{"formula": "amorphous HfO2 with 6.7 OH per nm²", "case": "reaction O-H* + Hf(NO3)4 → O-Hf(NO3)3* + HNO3 at a full inhibitor layer of acetylacetone (enol) (bound by Hacac + OH* → C5H7O2* + H2O; 3.3 per nm²), 1.19 nm² cell, gas at 10 Pa", "xc": "transition-state theory on r2SCAN+rVV10", "remark": "not checked against measurements; from a constrained structure, not a true saddle; one patch of a glass that a learned potential made; the inhibitors move aside, over an unknown barrier; the top is only an upper limit; the top may be a constrained point on the way into the layer; with estimated vibrations", "log10 of the frequency factor for reaction of the adsorbed molecule in s⁻¹ at 250 °C": 10.3}
{"formula": "distorted bare cubic TaN(100) surface", "case": "MoCl5 adsorbed on a full inhibitor layer of 3-hexyne (bound by hexyne → C6H9* + ½ H2; 3.2 per nm²), cell footprint 1.54 nm²", "xc": "optB88-vdW//r2SCAN+rVV10", "remark": "not checked against measurements; its electronic state is in doubt; the adsorbed precursor is ionized, so this holds only at about one per cell; the ideal slab's distortion is peculiar to this cell", "adsorption energy of the intact molecule, negative when bound [eV]": -1.70}
{"formula": "bare Ru(0001)", "case": "reaction Hf(MeCp)2Me2 → Hf(MeCp)2Me* + Me* (Hf(MeCp)2Me2 = dimethylbis(methylcyclopentadienyl)hafnium), 1.57 nm² cell, gas at 10 Pa", "xc": "transition-state theory on optB88-vdW//r2SCAN+rVV10", "remark": "r2SCAN+rVV10 missed its lab check on sticking probabilities; a higher saddle may lie on the way; a lower path may exist; the adsorbed molecule has a nearly broken bond; with estimated vibrations", "log10 of the forward rate constant from the adsorbed state (s⁻¹) at 250 °C": 11.2}
{"formula": "bare β-Mo2N(001)", "case": "reaction SiMe3(NMe2) → C5H14NSi* + H* (by C-H scission, on the surface's metal atoms; SiMe3(NMe2) = (dimethylamino)trimethylsilane), 1.44 nm² supercell, gas pressure 10 Pa", "xc": "transition-state theory on r2SCAN+rVV10", "remark": "this method missed its lab check on sticking probabilities; assumes that the H is carried off; r2SCAN+rVV10's magnetism here may be an artefact; the slab has a lower form", "log10 of the net rate per site in s⁻¹ at 150 °C, ignoring competing reactions": 4.4, "log10 of the net rate per site in s⁻¹ at 250 °C, ignoring competing reactions": 4.3, "log10 of the net rate per site in s⁻¹ at 350 °C, ignoring competing reactions": 4.3, "log10 of the net rate per site in s⁻¹ at 450 °C, ignoring competing reactions": 4.1}